We ran a learned potential, in random cells that it relaxed and DFT didn't on Bi2PdZr3Hf3 (P-62m, No. 189) (pair: Hf Zr) and found that its chemical ordering energy from an ML potential on its own optimized structures, without DFT reoptimization is 38 meV/atom.
When ZnCdPt2 (P4/mmm, No. 123) (pair: Cd Zn) is calculated with a learned potential, in random cells that it relaxed and DFT didn't, the chemical ordering energy from an ML potential on its own optimized structures, without DFT reoptimization is 40 meV/atom.
When Zn3Pt4PdMg2 (Pmmm, No. 47) (pair: Mg Zn) is calculated with a learned potential, in random cells that it relaxed and DFT didn't, the chemical ordering energy from an ML potential on its own optimized structures, without DFT reoptimization is 4 meV/atom.